crystal	system	functional	remark	O K-edge onset energy (σ = 0.25 Mb) [eV]	E_centroid (O K-edge XAS, 528–548 eV) [eV]	O K-edge NEXAFS peak position (1st of 3) [eV]	position of the 2nd of 3 oxygen K-edge absorption peaks [eV]	O K-edge absorption peak energy (3rd of 3 peaks) [eV]
amorphous In-Ga-Zn oxide (In:Ga:Zn = 1:3:6)	O atom (neighbours Ga at 1.83 Å (which has 4 O), Zn at 1.92 Å (4 O), Zn at 1.93 Å (4 O)), defect-free, quenched sample 8, 1 eV broadening, energy scale calibrated to ZnO's measured peak	r2SCAN with a full core hole	such values missed their lab check; a learned potential made the glass	532.27	538.56	534.7	537.1	543.5